Computed values

Compound & Space group & Case & Theory & Remark & Surface energy σ [J/m^2] \\
\hline
SnTl₂As₂O₆ & P3̄m1 & (0001) slab & r2SCAN+rVV10 & - & 0.18 \\
silver iodide & I4/mmm & (001) slab & r2SCAN+rVV10 & - & 0.13 \\
Re₅WHf₂Y & C222₁ & (401) slab & r2SCAN meta-GGA & - & 2.88 \\
Be₃B₁₃N₁₅ & R3m & (112̄0) slab & r2SCAN meta-GGA & - & 2.43 \\
SiN & Pbca & (210) surface & r2SCAN meta-GGA & - & 2.21 \\
HgMgSi₂N₄ & I4̄ & (102) slab & r2SCAN meta-GGA & - & 1.99 \\
TiAg₂Te₃ & C2/m & (201̄) slab & r2SCAN+rVV10 & perhaps lowered by a distortion & 0.29 \\
magnesium silicon arsenide & Pna2₁ & (110) slab & r2SCAN meta-GGA & may be polar & 0.72 \\
In₃SbSe₃ & Pnma & (201) slab & r2SCAN+rVV10 & perhaps lowered by a distortion & 0.61 \\
Au₃CuY₃CaSi₄ & P6̄m2 & (202̄1) slab & r2SCAN meta-GGA & - & 1.16 \\
Ir₂Rh₅Ta₄Hf₂Sb₇ & P1 & (100) slab & r2SCAN meta-GGA & may be polar & 1.76 \\
Pt₂ReTa₄ & P2₁/m & (001) slab & r2SCAN meta-GGA & - & 2.33 \\
Sn₁₀In₁₂Mg₂PTe₂₃ & Imm2 & (103) slab & r2SCAN meta-GGA & - & 0.23 \\
NaSbSe₂ & P2₁/c & (101) slab & r2SCAN+rVV10 & - & 0.32 \\
ScTlS₂ & P6₃/mmc & (0001) slab & r2SCAN meta-GGA & - & 0.17 \\
AlB2-type lutetium diboride & - & (112̄2) slab & r2SCAN meta-GGA & - & 2.45 \\